Simulation summary

Crystal & Symmetry & Case & Theory & Remark & Energy relative to the P3m1 order with 25% unlike pairs [meV/atom] \\
\hline
In$_2$NP & P3m1 & ordered, space group P3m1, 12% unlike pairs & GGA-PBEsol & - & -9.853 \\
AlGaN$_2$ & P3m1 & ordered, space group P3m1, 12% unlike pairs & HSE & doubtful: it includes the strain energy of another functional's geometry & -0.559 \\